{"formula": "CuSc2TaN4", "sg": "Pbcn", "xc": "r2SCAN", "total magnetic moment per atom [μ_B/atom]": 0.00}
{"formula": "Ba2CuNiMn2N3", "sg": "Immm", "xc": "r2SCAN", "remark": "the magnetic order is undecided", "total magnetic moment per atom [μ_B/atom]": 0.00}
{"formula": "CuMn2O3", "sg": "Cm", "xc": "HSE06", "total magnetic moment per atom [μ_B/atom]": 0.00}
{"formula": "YRuVO6", "sg": "C2", "xc": "r2SCAN", "total magnetic moment per atom [μ_B/atom]": 0.00}
{"formula": "LaTiAg6", "sg": "Pm", "xc": "r2SCAN", "total magnetic moment per atom [μ_B/atom]": 0.00}
{"formula": "AuInHfF6", "sg": "P-1", "xc": "r2SCAN", "total magnetic moment per atom [μ_B/atom]": 0.00}
{"formula": "CuGa2VN4", "sg": "I-42m", "xc": "r2SCAN", "total magnetic moment per atom [μ_B/atom]": 0.00}
{"formula": "KRuO3", "sg": "R-3", "xc": "r2SCAN", "total magnetic moment per atom [μ_B/atom]": 0.00}
{"formula": "MnCo2ZnAl4", "sg": "R-3m", "xc": "r2SCAN", "total magnetic moment per atom [μ_B/atom]": 0.00}
{"formula": "Mo4Ir5Ge", "sg": "P21/m", "xc": "r2SCAN", "total magnetic moment per atom [μ_B/atom]": 0.00}
{"formula": "Al2RuO5", "sg": "P-3m1", "xc": "r2SCAN", "remark": "the magnetic order is undecided", "total magnetic moment per atom [μ_B/atom]": 0.00}
{"formula": "BiNi3O6", "sg": "R-3m", "xc": "r2SCAN+U+rVV10", "total magnetic moment per atom [μ_B/atom]": 0.00}